crystal, case, theory, remark, BE(C 1s) relative to E_vac of the surface prior to adsorption (single-line experimental calibration) [eV]
a-SiO2 functionalized with OH at 4.1 groups/nm², "C atom (in a molecule with no bond to the surface; bonded to 2 H and 2 C; one of 2 alike) of intact adsorbed tricarbonyl(1,3-cyclohexadiene)ruthenium, coverage 0.69 per nm²", r²SCAN ΔSCF on r²SCAN+rVV10 geometries, "its lab check passed, but had no case like this; one small patch, and a learned potential made the glass; the surface is metastable, as it has a lower form", 290.13